First-principles data

When Ba$_3$SSe$_2$ (space group P$\bar{3}$m1) is calculated with MACE-MPA-0+D3(BJ) (machine-learned potential), the Voigt–Reuss–Hill shear modulus is 25.31 GPa, the aggregate Young's modulus Y (VRH) is 63.80 GPa, the stiffness matrix element C11 is 75.82 GPa, the stiffness matrix element C12 is 25.10 GPa, the stiffness matrix element C13 is 31.78 GPa and the stiffness matrix element C33 is 70.24 GPa.
When Al$_4$In$_2$P$_5$As (space group P3m1) is calculated with GFN1-xTB (tight binding), the Voigt–Reuss–Hill shear modulus is 27.72 GPa, the aggregate Young's modulus Y (VRH) is 73.21 GPa, the stiffness matrix element C11 is 109.6 GPa, the stiffness matrix element C12 is 50.75 GPa, the stiffness matrix element C13 is 41.50 GPa and the stiffness matrix element C33 is 124.3 GPa.
When Pd$_2$Ni$_3$Co (space group P2/m) is calculated with EAM (force field), the Voigt–Reuss–Hill shear modulus is 46.06 GPa, the aggregate Young's modulus Y (VRH) is 125.8 GPa, the Hill-averaged Poisson ratio is 0.366, the longitudinal wave velocity of the polycrystalline aggregate is 4.678 km s⁻¹, the isotropic aggregate V$_S$ is 2.153 km s⁻¹ and the Debye temperature from elastic constants is 311.4 K.
When SrBa$_3$SbBr$_5$ (space group Imm2) is calculated with PET-OMat-S+D3(BJ) (machine-learned potential), the Voigt–Reuss–Hill shear modulus is 10.78 GPa, the aggregate Young's modulus Y (VRH) is 27.86 GPa, the ω$_{max}$(Γ) of the simulation cell is 139.5 cm-1, the Hill-averaged Poisson ratio is 0.293, the longitudinal wave velocity of the polycrystalline aggregate is 2.942 km s⁻¹ and the isotropic aggregate V$_S$ is 1.593 km s⁻¹.
We ran GFN1-xTB (tight binding) on In4GaP4Bi (space group Imm2) and found that its Voigt–Reuss–Hill shear modulus is 19.04 GPa, its aggregate Young's modulus Y (VRH) is 51.76 GPa, its Hill-averaged Poisson ratio is 0.359, its longitudinal wave velocity of the polycrystalline aggregate is 4.116 km s⁻¹, its isotropic aggregate V$_S$ is 1.931 km s⁻¹ and its Debye temperature from elastic constants is 213.1 K.
When Ta2Zr5 (space group I4/mmm) is calculated with PET-MAD-S 1.6 (machine-learned potential), the Voigt–Reuss–Hill shear modulus is 30.51 GPa, the aggregate Young's modulus Y (VRH) is 81.70 GPa, the stiffness matrix element C11 is 122.6 GPa, the stiffness matrix element C12 is 66.78 GPa, the stiffness matrix element C13 is 71.38 GPa and the stiffness matrix element C33 is 99.80 GPa.
We ran PET-OMAD-S (machine-learned potential) on Al$_2$PdPtZr$_2$ (space group P$\bar{6}$m2) and found that its Voigt–Reuss–Hill shear modulus is 47.61 GPa, its aggregate Young's modulus Y (VRH) is 127.8 GPa, its stiffness matrix element C11 is 241.3 GPa, its stiffness matrix element C12 is 114.6 GPa, its stiffness matrix element C13 is 102.5 GPa and its stiffness matrix element C33 is 145.0 GPa.
When GaTaHf (space group Fmmm) is calculated with MACE-MPA-0 (machine-learned potential), the Voigt–Reuss–Hill shear modulus is 59.36 GPa, the aggregate Young's modulus Y (VRH) is 157.9 GPa, the Hill-averaged Poisson ratio is 0.330, the longitudinal wave velocity of the polycrystalline aggregate is 4.201 km s⁻¹, the isotropic aggregate V$_S$ is 2.118 km s⁻¹ and the Debye temperature from elastic constants is 270.0 K.
When PbCdCu2S2Se2 (space group Fmm2) is calculated with PET-OMat-S (machine-learned potential), the Voigt–Reuss–Hill shear modulus is 18.69 GPa, the aggregate Young's modulus Y (VRH) is 50.28 GPa, the Hill-averaged Poisson ratio is 0.345, the longitudinal wave velocity of the polycrystalline aggregate is 3.717 km s⁻¹, the isotropic aggregate V$_S$ is 1.809 km s⁻¹ and the Debye temperature from elastic constants is 208.9 K.
When CsK2Ag3Sb2 (space group R-3m) is calculated with PET-OMat-S+D3(BJ) (machine-learned potential), the Voigt–Reuss–Hill shear modulus is 11.21 GPa, the aggregate Young's modulus Y (VRH) is 28.41 GPa, the stiffness matrix element C11 is 34.44 GPa, the stiffness matrix element C12 is 12.95 GPa, the stiffness matrix element C13 is 13.49 GPa and the stiffness matrix element C33 is 34.03 GPa.
When CuAuLaCa (space group F$\bar{4}$3m) is calculated with PET-OMAD-S (machine-learned potential), the Voigt–Reuss–Hill shear modulus is 21.93 GPa, the aggregate Young's modulus Y (VRH) is 58.48 GPa, the stiffness matrix element C11 is 83.99 GPa, the stiffness matrix element C12 is 45.73 GPa, the stiffness matrix element C44 is 24.02 GPa and the Hill-averaged Poisson ratio is 0.333.
We ran PBEsol on NbZnLaSrO$_6$ (space group P1) and found that its Voigt–Reuss–Hill shear modulus is 56.56 GPa, its aggregate Young's modulus Y (VRH) is 150.9 GPa, its Hill-averaged Poisson ratio is 0.334, its longitudinal wave velocity of the polycrystalline aggregate is 5.985 km s⁻¹ and its isotropic aggregate V$_S$ is 2.989 km s⁻¹.
We ran LDA on SrH$_4$O$_2$BrCl (space group Cm) and found that its Voigt–Reuss–Hill shear modulus is 4.72 GPa, its aggregate Young's modulus Y (VRH) is 13.16 GPa, its ω$_{max}$(Γ) of the simulation cell is 3365 cm-1, its Hill-averaged Poisson ratio is 0.393, its longitudinal wave velocity of the polycrystalline aggregate is 3.124 km s⁻¹ and its isotropic aggregate V$_S$ is 1.311 km s⁻¹.
We ran PET-OMat-S (machine-learned potential) on Ca4Ni (space group Pm-3m) and found that its Voigt–Reuss–Hill shear modulus is 16.04 GPa, its aggregate Young's modulus Y (VRH) is 39.44 GPa, its stiffness matrix element C11 is 52.18 GPa, its stiffness matrix element C12 is 10.38 GPa, its stiffness matrix element C44 is 13.42 GPa and its Hill-averaged Poisson ratio is 0.230.
When indium(III) arsenate (space group I4$_1$/a) is calculated with SevenNet-l3i5 (machine-learned potential), the Voigt–Reuss–Hill shear modulus is 42.09 GPa, the aggregate Young's modulus Y (VRH) is 114.7 GPa, the stiffness matrix element C11 is 270.3 GPa, the stiffness matrix element C12 is 132.7 GPa, the stiffness matrix element C13 is 98.12 GPa and the stiffness matrix element C33 is 141.9 GPa.
When Cd3Al2Se6 (space group R3) is calculated with SevenNet-0 (machine-learned potential), the Voigt–Reuss–Hill shear modulus is 13.35 GPa, the aggregate Young's modulus Y (VRH) is 33.49 GPa, the stiffness matrix element C11 is 38.87 GPa, the stiffness matrix element C12 is 12.97 GPa, the stiffness matrix element C13 is 12.81 GPa and the stiffness matrix element C33 is 51.12 GPa.
We ran PET-OMat-S (machine-learned potential) on VTi$_3$C$_2$N$_2$ (space group R$\bar{3}$m) and found that its Voigt–Reuss–Hill shear modulus is 177.7 GPa, its aggregate Young's modulus Y (VRH) is 433.3 GPa, its stiffness matrix element C11 is 487.8 GPa, its stiffness matrix element C12 is 136.3 GPa, its stiffness matrix element C13 is 147.1 GPa and its stiffness matrix element C33 is 481.0 GPa.
When MoCr$_2$Nb$_2$Ta (space group Cmmm) is calculated with MACE-MPA-0 (machine-learned potential), the Voigt–Reuss–Hill shear modulus is 80.95 GPa, the aggregate Young's modulus Y (VRH) is 218.3 GPa, the Hill-averaged Poisson ratio is 0.348, the longitudinal wave velocity of the polycrystalline aggregate is 5.877 km s⁻¹, the isotropic aggregate V$_S$ is 2.836 km s⁻¹ and the Debye temperature from elastic constants is 379.9 K.
We ran MACE-MPA-0 (machine-learned potential) on KGaO2 (space group P63/mmc) and found that its Voigt–Reuss–Hill shear modulus is 53.28 GPa, its aggregate Young's modulus Y (VRH) is 136.1 GPa, its stiffness matrix element C11 is 181.9 GPa, its stiffness matrix element C12 is 87.29 GPa, its stiffness matrix element C13 is 39.62 GPa and its stiffness matrix element C33 is 220.5 GPa.
When CuHfAs2 (space group R-3m) is calculated with SevenNet-l3i5 (machine-learned potential) (remark: doubtful: it relaxed to a cell whose proportions differ from the given one's by over 8%), the Voigt–Reuss–Hill shear modulus is 26.46 GPa, the aggregate Young's modulus Y (VRH) is 73.14 GPa, the stiffness matrix element C11 is 136.2 GPa, the stiffness matrix element C12 is 65.03 GPa, the stiffness matrix element C13 is 102.0 GPa and the stiffness matrix element C33 is 145.6 GPa.
We ran PBEsol on AuKBr$_2$ (space group P6$_3$/mmc) and found that its Voigt–Reuss–Hill shear modulus is 1.24 GPa, its aggregate Young's modulus Y (VRH) is 3.56 GPa, its stiffness matrix element C11 is 9.89 GPa, its stiffness matrix element C12 is 6.48 GPa and its stiffness matrix element C13 is 8.98 GPa.
When Cu$_2$BeGeSe$_4$ (space group I$\bar{4}$2m) is calculated with PET-OMat-S (machine-learned potential), the Voigt–Reuss–Hill shear modulus is 31.15 GPa, the aggregate Young's modulus Y (VRH) is 80.31 GPa, the stiffness matrix element C11 is 88.49 GPa, the stiffness matrix element C12 is 50.05 GPa, the stiffness matrix element C13 is 49.79 GPa and the stiffness matrix element C33 is 95.60 GPa.
We ran PBEsol on In2ScKI5Cl (space group P1) and found that its Voigt–Reuss–Hill shear modulus is 2.94 GPa, its aggregate Young's modulus Y (VRH) is 8.16 GPa, its Hill-averaged Poisson ratio is 0.390, its longitudinal wave velocity of the polycrystalline aggregate is 2.002 km s⁻¹ and its isotropic aggregate V$_S$ is 0.850 km s⁻¹.
When W$_3$TaTi$_2$ (space group Cmmm) is calculated with EAM (force field), the Voigt–Reuss–Hill shear modulus is 99.93 GPa, the aggregate Young's modulus Y (VRH) is 261.1 GPa, the Hill-averaged Poisson ratio is 0.306, the longitudinal wave velocity of the polycrystalline aggregate is 5.101 km s⁻¹, the isotropic aggregate V$_S$ is 2.696 km s⁻¹ and the Debye temperature from elastic constants is 351.2 K.